First-principles data

PBEsol ΔSCF on r²SCAN geometries predicts that F on O's site next to Hf on Si's site in alpha-quartz SiO2 (space group P3221) (charge -1, atom: O with 1 Si at 1.60 Å and 1 Hf at 1.95 Å, 1.9 Å from the defect) (remark: such values missed their lab check) has a change in oxygen 1s binding energy from its perfect-crystal value of -2.03 eV.

HSE06 + Boltzmann transport with a constant mean free path gives ZrSb (space group P213) (r2SCAN structure) (remark: not checked against measurements) a transverse orbital magnetoresistance ratio averaged over three axes for field times mean free path of 100 T nm of 0.76 %, a transverse orbital magnetoresistance ratio averaged over three axes for field times mean free path of 1000 T nm of 25 %, a longitudinal orbital MR ratio [ρ(B) − ρ(0)]/ρ(0) at Bℓ = 100 T nm, three-axis mean of 0.17 % and a longitudinal orbital MR ratio [ρ(B) − ρ(0)]/ρ(0) at Bℓ = 1000 T nm, three-axis mean of 4.1 %.

r²SCAN-D4/SMD//B3LYP-D4 with no outer waters and a literature proton hydration energy gives the acid dissociation [Ni(OH)₂(H₂O)₄] ⇌ [Ni(OH)₃(H₂O)₃]⁻ + H⁺ in water (remark: the same calculation in ωB97M-V/SMD missed its lab check; the method's mean absolute error on like measurements is 4.0 log units) an acid dissociation constant (pKa) at 25 °C of 15.2.

optB88-vdW//rev-vdW-DF2 predicts that the surface dissociation step AlCl₂F* + * → AlClF* + Cl* on Al/Ni-terminated NiAl(110) (remark: this method puts whole depositions too far uphill) has a reaction energy for separately adsorbed reactants and products of 0.34 eV.

ωB97M-V/C-PCM//B3LYP-D4 predicts that the aqueous cleavage of the Ge-O bond of Ge(OH)3-OSi(OH)3 (a cluster model of SiGe's oxide) by HCl (3 further explicit waters, etchant at 1 mol/L, its parts already together, associative path) (remark: this method missed its lab check) has a relative free energy of the product complex (PC) at 25 °C, with the sum of the isolated reactants set to zero of 10.7 kJ/mol.

PBEsol (partly with r²SCAN force constants) + T-matrix and Boltzmann transport gives zinc in an interstitial position in 3C-SiC (space group F4̄3m, no. 216) (1×10²⁰ cm⁻³ of defects in the +2 charge state, neglecting phonon-carrier scattering) (remark: the same calculation in r2SCAN missed its lab check on dopants that give free carriers; the defect's scattering is probably a little low; may not be converged in the phonon mesh) a κ_lat at room temperature with defect-induced IFC changes alone (defect mass set to zero) of 279 W/m-K.

r²SCAN+rVV10 predicts that tricarbonyl(2,3-dimethylbutadiene)ruthenium adsorbed on a full inhibitor layer of acetic acid (bound by AcOH → C2H3O2* + ½ H2; 6.7 per nm²) on clean Cu(111) surface (supercell area of 1.48 nm²) has a shortest intermolecular H···H contact (molecule to inhibitor) of 2.31 Å, a height of the precursor's Ru relative to the undisturbed layer's topmost non-H atom of 3.9 Å and a net Bader charge of the adsorbed molecule of 0.00 e.

ωB97M-V//r²SCAN+rVV10 gives the reaction N-[C3H7Cl2Si]* + HfCl4 → N-HfCl3* + [C3H7Cl2Si]Cl at a full inhibitor layer of trichloro(propyl)silane (bound by Si(nPr)Cl3 + H* → SiC3H7Cl2* + HCl; 2.6 per nm²), less one molecule per cell, on amorphous Si3N4 with 4.3 NH2 and 4.3 NH per nm² (1.16 nm² cell) (remark: not checked against measurements; its edge-sharing tetrahedra may be unusually reactive; one patch of a glass that a learned potential made; the slab has a lower form) an energy of the adsorbed products relative to the separated reactants of -0.45 eV and a net reaction energy with reactants and products at infinite separation of 0.37 eV.

PBE0-D3(BJ)/SMD//B3LYP-D4 with no outer waters gives the aqueous conversion of [In(HCO3)(OH)(H2O)4]⁺ (octahedral, singlet, ligand bound by 1 O, protonated at O) to [In(CO3)(H2O)4]⁺ (octahedral, singlet, ligand bound by 2 O) (balanced by liquid water; ligand, in any protonation state: carbonate) (remark: not checked against measurements) a standard Gibbs energy difference (products − reactants) at 25 °C of 18.3 kJ/mol.

DD-r²SCAN predicts that a nitrogen-on-gallium antisite defect in GaN (spin magnetic moments of 1 and 2 μB in charge states -1 and -2, respectively) (remark: the spin is unsure; from an extrapolated curve; such barriers missed their lab check, and real ones can be far lower) has a classical activation energy for hole capture at charge -2, from the CC diagram of 1.99 eV.

DFT-r2SCAN gives an O atom (bonded to 4 In at 2.10 to 2.30 Å) in amorphous In-Ga-Zn oxide (In:Ga:Zn = 10:1:1) (defect-free, quenched sample 3) (remark: such values missed their lab check; a learned potential made the glass) a ¹⁷O NMR quadrupolar coupling parameter C_Q of 2.56 MHz and a quadrupole asymmetry parameter η of 0.42.

scalar-relativistic Hartree-Fock gives an isolated pair of neutral Ni and Mo atoms (lowest electronic state found, head-on collision, by centre-of-mass energy) (remark: not checked against measurements) a closest-approach distance at 3000 eV of 0.4244 Å.

RPBE//rev-vdW-DF2 predicts that the surface reaction Al(CH₃)₂* + RhCl₃* ⟶ Al(CH₃)₂Cl* + RhCl₂* on the Al/Rh-terminated RhAl(110) slab (remark: this method puts whole depositions too far uphill) has a reaction energy for separately adsorbed reactants and products of -1.10 eV.

LAK on r²SCAN geometries gives an O atom (neighbours Ga at 1.85 Å (which has 4 O), Ga at 1.87 Å (3 O), Zn at 1.99 Å (4 O); 2.69 Å from the defect) at an O vacancy (charge +1; the missing O was bonded to 1 In, 1 Ga and 2 Zn; nearest metals Ga at 1.8 Å, In at 2.1 Å, Zn at 2.3 Å, Zn at 2.5 Å and In at 3.6 Å) in a-InGaZnO₄ (cooling rate 270 K/ps) (remark: not checked against measurements; a learned potential made the glass; this form is never the stable one in HSE06) a ¹⁷O Fermi contact term of -43.3 MHz, an oxygen-17 principal hyperfine parameter A of smallest magnitude of -35.0 MHz, a principal ¹⁷O HFCC (middle in magnitude) of -35.4 MHz and a principal ¹⁷O HFCC (largest in magnitude) of -59.6 MHz.

ωB97X-D3(BJ) predicts that gaseous SiOFBr (name: bromofluorooxosilicon) has a harmonic normal-mode frequency no. 1 of 6 counted from the lowest of 220 cm⁻¹, a harmonic normal-mode frequency no. 2 of 6 counted from the lowest of 285 cm⁻¹, a harmonic normal-mode frequency no. 3 of 6 counted from the lowest of 321 cm⁻¹, a harmonic normal-mode frequency no. 4 of 6 counted from the lowest of 488 cm⁻¹, a harmonic normal-mode frequency no. 5 of 6 counted from the lowest of 912 cm⁻¹ and a harmonic normal-mode frequency no. 6 of 6 counted from the lowest of 1322 cm⁻¹.

DFT-r2SCAN predicts that a substitutional carbon impurity at the oxygen site adjacent to a substitutional carbon impurity at the oxygen site in monoclinic ZrO₂ (space group P2₁/c, no. 14) (charge +2, at a 3-fold site of O, C1 symmetry, atom: one of the defect's two C, with 1 C and 3 Zr as neighbours) (remark: the structure may be metastable in r2SCAN) has an ωE (stiffest axis, all other atoms clamped) of 1364 cm⁻¹, an Einstein wavenumber along the intermediate principal axis (all other atoms fixed) of 473 cm⁻¹ and a lowest principal Einstein frequency of the atom with the rest of the lattice held fixed of 344 cm⁻¹.

ωB97X-D3(BJ) predicts that gaseous SnH3(vinyl)⁺ (doublet, rearranged, cation of: trihydrido(vinyl)tin) has a vibrational zero-point energy of 1.801 eV.

ωB97M-V//r²SCAN+rVV10 gives acetic acid adsorbed on Si(111), with one CH3 on each top Si atom (intact molecule, surface coverage 0.87 nm^-2) (remark: not checked against measurements) an electronic adsorption energy ΔE_ads, exothermic negative of -0.28 eV.

TASK gives an O vacancy with 2 N in place of 2 O beside it near the interface of amorphous HfO2 on amorphous InGa3Zn2O8 (0.2 Å into the amorphous HfO2 from interface 1) (remark: one site in one model; a metastable level in HSE06; the glass itself may hold the carrier; includes a wider rearrangement of the stack; the same calculation in HSE06 missed its lab check) a (+2/+1) charge transition level above the VBM of amorphous InGa₃Zn₂O₈ of 2.58 eV.

LAK on r²SCAN geometries predicts that an O atom (bonded to 1 In, 2 Ga and 1 Zn; 3.57 Å from the defect) at an O vacancy (charge +2; the missing O was bonded to 3 Ga; nearest metals Ga at 2.0 Å, Ga at 2.1 Å, Ga at 2.2 Å, Zn at 2.7 Å and Zn at 3.1 Å) in amorphous oxide with a metal composition of In:Ga:Zn = 1:2:1 (remark: such values missed their lab check; a learned potential made the glass; the sign means little, as η is near 1) has a ¹⁷O NMR quadrupolar coupling parameter C_Q of -1.64 MHz.

PBE0-D3(BJ)//ωB97X-D3(BJ) gives the Cl⁻ + Zn(OCH₂CF₃)⁺ (rearranged) ion-pair channel of gas-phase ZnCl(OCH₂CF₃) under electron impact (remark: not checked against measurements) a reaction threshold energy from thermochemistry at 0 K of 9.24 eV.

rev-vdW-DF2 gives BHOC(CH₃)(CHC(CH₃)(O)) on Mo(321) a net atoms-in-molecules (AIM) charge of the adsorbate of -1.64 e, a work function change upon adsorption at one adsorbate per 1.11 nm² of -0.32 eV and a highest adsorbate normal-mode frequency (harmonic approximation) of 3082 cm⁻¹.

DFT (LDA) predicts that wurtzite AlN co-doped with In (8.33% of cation sites) and La (8.33% of cation sites) (zero stress, one Al₄₀In₄La₄N₄₈ special quasirandom structure (SQS)) has a static dielectric tensor component ε11 = ε22 at constant strain (3 ∥ c) of 10.26 and an εzz (static, z ∥ c) at constant strain of 11.94.

DFT-HSE06 gives near-interfacial V_O in an amorphous HfO₂/In₂O₃ bilayer, both layers amorphous (2.0 Å into the amorphous HfO2 from interface 1, total charge +2, reaction: H in the O vacancy + H on a nearby anion → the vacancy + H2) (remark: one path at one site in one model; the H2 is bound to the site; the end is hardly a minimum; not checked against measurements) a reverse reaction barrier of 0.01 eV and an energy change of the reaction (products minus reactants) of 1.02 eV.